According to a mean-field microkinetic model on optB88-vdW//rev-vdW-DF2 (worse than guessing on published processes), two-step thermal ALD of Mo on Mo(110), with a MoO$_2$Br$_2$ dose followed by a 1,3-cyclohexadiene dose (doses: 10 Pa for 2 s then 100 Pa for 10 s, with 5 s purges, chd: 1,3-cyclohexadiene) (remark: this model missed its lab check; saturation is unsure, as dense layers rebuild the surface; no growth of Mo; that may be false, as this functional puts deposition too far uphill) has a net Mo growth per cycle (100 °C) of 0.00 atoms/nm², a net Mo growth per cycle (200 °C) of 0.00 atoms/nm² and a net Mo growth per cycle (300 °C) of 0.00 atoms/nm².